Simulation summary

infinite-layer SrCuO$_2$ (P4/mmm, #123) by HSE06+D3 => calculated band gap E$_g$ 2.19 eV; vs lab value: SrCuO2 (phase not stated): optical gap = 1.8 eV
monoclinic OsTcI$_4$Cl$_2$ (C2/m, #12) by r²SCAN+rVV10 => calculated band gap E$_g$ 0.17 eV
Ru8B7P (C2) by r2SCAN => calculated band gap E$_g$ 0.00 eV
orthorhombic BaMg$_2$Te$_3$ (Cmcm, #63) by HSE06 => calculated band gap E$_g$ 2.12 eV
cubic Rb$_2$CrMoF$_6$ (Fm$\bar{3}$m, #225) by PBE => calculated band gap E$_g$ 0.00 eV
cubic Li$_2$ZnF$_4$ (Fd$\bar{3}$m, #227) by r2SCAN => calculated band gap E$_g$ 5.84 eV
SrAl2O(BO3)2 (R-3c) by HSE06 => calculated band gap E$_g$ 6.42 eV
YRhSn (P-62m) by r2SCAN => calculated band gap E$_g$ 0.00 eV
rhombohedral La$_2$PI (R$\bar{3}$m, #166) by HSE06 => calculated band gap E$_g$ 0.00 eV
rhombohedral Cs$_3$Au$_3$Sb$_2$ (R$\bar{3}$m, #166), start: HSE06 by GW (G₀W₀@HSE06) => calculated band gap E$_g$ 2.19 eV
Sm2Mg7Sb7 (P-3m1) by r2SCAN (remark: 4f levels left out) => calculated band gap E$_g$ 0.00 eV
monoclinic SrBeO$_2$ (C2/c, #15), spin-unpolarized by r2SCAN => calculated band gap E$_g$ 5.26 eV
orthorhombic LiYTiO$_4$ (Pbcm, #57) by r2SCAN => calculated band gap E$_g$ 2.84 eV
orthorhombic TlPdSb$_2$O$_8$ (Immm, #71) by r2SCAN => calculated band gap E$_g$ 0.50 eV
theta-Al$_2$O$_3$ by HSE06 => calculated band gap E$_g$ 6.57 eV; vs lab value: band gap = 7.4 eV (θ)
orthorhombic TiGeTeSe$_2$ (Pnma, #62) by r²SCAN+D4 => calculated band gap E$_g$ 0.00 eV